Simulation summary

Task: estimate the r²SCAN+rVV10 result for Nb3VSe6 (P6322) (remark: the magnetic order is undecided).
Answer: magnetic moment per atom 0.20 μB/atom

Task: estimate the r²SCAN+rVV10 result for the (001) surface of Ag5Cd3 (C2/m).
Answer: surface energy 1.21 J m⁻²

Q: What does r²SCAN give for BeGa₂GeN₄ (I-42m)?
A: The magnetic moment per atom is 0.00 μB/atom.

Task: estimate the r²SCAN result for CaTi(BO₃)₂ (R-3).
Answer: magnetic moment per atom 0.00 μB/atom

Task: estimate the r²SCAN+rVV10 result for Sb₈Te₉ (0001) (R-3m).
Answer: surface energy 0.17 J m⁻²

Q: What does r²SCAN+D4 give for Hf₂AsTe₂ (R-3m)?
A: The magnetic moment per atom is 0.00 μB/atom.

Task: estimate the r²SCAN+D4 result for ordered GeSe₀.₇₅S₀.₂₅ (P-1).
Answer: elastic shear modulus 20 GPa and Young's modulus 48 GPa

Q: What does r²SCAN+rVV10 give for ZrTa₂C₂ (R-3m)?
A: The density is 11.81 g/cm³, the energy relative to competing phases is -8 meV/atom, the crystal binding energy relative to isolated atoms is 8.47 eV atom⁻¹ and the N(EF) is 0.19 per eV per atom.